DFT results

Compound	Space group	Case	Functional	Remark	Result	observed
Cu	Fm-3m	(001) surface, 9.1 Å film	GGA-PBE	-	computed bandgap 0.00 eV	bulk Cu (Fm-3m): band gap = 0 eV (a metal, no gap)
AgCuNiSn	Pmn2_1, orthorhombic	-	GGA-PBE	-	average DOS within approximately ±0.2 eV of the Fermi level 0.421 states/eV per atom	-
tetragonal CaO4W(001)	-	5.8 Å film	HSE06@PBE	-	computed E_g^dir 6.094 eV	-
Ge3Si3N8	P-6	neutral N vacancy (next to 2 Ge and 1 Si), 28-atom cell	vdW-DF-cx	doubtful	total spin magnetic moment of the cell 0.333 Bohr magnetons; largest single-site spin moment (m_max) 0.098 Bohr magnetons	-
BaSrCoNiO5	Pmmm	-	WC	-	average DOS within approximately ±0.4 eV of the Fermi level 0.693 states/eV per atom; near-E_F spin polarization -76.81 %; largest single-site spin moment (m_max) 2.318 Bohr magnetons	-
CdHgTe2	P3m1	(11-20) surface, 4.6 Å film	optB86b-vdW	-	valence band maximum below the vacuum level 5.44 eV	-
MoSTe	Cm, monoclinic	two-dimensional (2D) nanosheet, 1 layer	HSE06@PBE	-	computed bandgap 1.65 eV	-
ordered NiGe0.5Si0.5(100)	Pmn2_1, orthorhombic	5.1 Å film	GGA-PBEsol	-	surface formation energy 1.87 J/m2	-
CoIr2Ni5Si8	Pm, monoclinic	-	r²SCAN	-	volume per atom 12.5 A^3/atom	-
Ag2GeMgTe4	Ama2, orthorhombic	-	GGA-PBEsol	-	volume per atom 31.1 A^3/atom	-
AsHMg2	P4/mmm, tetragonal	C_As center, 1 in 8	GGA-PBEsol	-	lattice constant a 4.205 Å; lattice constant c 3.521 Å; average of the 8 shortest interatomic distances from the doping site 2.514 Å; ΔV_atom/V_atom -3.249 %	-
HfMoN2	P-6m2	-	GGA-PBEsol	without LO-TO splitting	ω_max(Γ) 551 1/cm	-
ordered Mg0.5Zn0.5O(010)	Cmmm, orthorhombic	15.4 Å film	rigid-ion Morse (force field)	-	surface formation energy 2.92 J/m2	-
ordered Hf0.5Zr0.5NbO4	I-42m, tetragonal	-	DFT-LDA	doubtful: it includes the strain energy of another functional's geometry	mixing enthalpy with respect to P-4m2 HfNbO4 and P-4m2 ZrNbO4 0.038 meV per atom	-
Ni3Pd2Pt3Si4	Pm, monoclinic	-	SevenNet-0 (machine-learned potential)	doubtful: it relaxed to a cell whose proportions differ from the given one's by over 8%	volume per atom 13.5 A^3/atom	-
AlAuSe2	Pmn2_1, orthorhombic	two-dimensional (2D) nanosheet, 2 layers	SevenNet-0+D3(BJ) (machine-learned potential)	-	cleavage energy E_cl 0.51 J/m2	-